DFT results

| Crystal | Space group | Case | Functional | E_vac − E_CBM [eV] |
|---|---|---|---|---|
| pyrite-type GeN₂ | Pa3̄, #205 | (001) facet, d_slab = 11.7 Å | rev-vdW-DF2 | 4.37 |
| Na2LiPSe4 | I-4 | (100) surface, 14.2 Å film | PBEsol+D3(BJ) | 4.01 |
| CoAlCl6 | - | sheet | PBEsol+U | 5.39 |
| orthorhombic Sr₂ZnPAs | Cmc2₁, #36 | (110) facet, d_slab = 8.2 Å | HSE | 1.73 |
| trigonal rubidium rhodium fluoride (Rb₂RhF₆) | P3̄m1, #164 | (112̄0) facet, d_slab = 11.8 Å | HSE | 6.29 |
| orthorhombic ordered In₀.₂Ga₀.₂Al₀.₆P | Imm2, #44 | (010) facet, d_slab = 7.8 Å | optB88-vdW | 4.27 |
| monoclinic Ba₂MgB₂S₆ | C2/m, #12 | (100) facet, d_slab = 5.0 Å | rSCAN | 1.92 |
| tetragonal barium magnesium oxide (BaMgO₂) | P4/nmm, #129 | (100) facet, d_slab = 7.8 Å | HSE | 1.04 |